Within r²SCAN+rVV10, an In atom (in C4H10InO3; bonded to O and C, and to 2 O of the surface) of the adsorbed product of the step O-InEt2* + O3 → O-InEt(OOOEt)* (earlier: InEt3 binds at O-H and loses Et as C2H6) on silanol-terminated SiO₂ (α-cristobalite, (101) face) with 4.9 single ≡Si–OH sites per nm² (adsorbed at a surface density of 0.61 × 10¹⁴ per cm²) (remark: the product may have lower forms) is found to have a d(In–O) of 2.10 Å, a d(In–C) of 2.14 Å, a distance from In to the nearest surface O atom of 2.06 Å, a longest In–O(surf) bond length of 2.37 Å and a vertical position with respect to the top non-H surface atom prior to adsorption of 1.2 Å.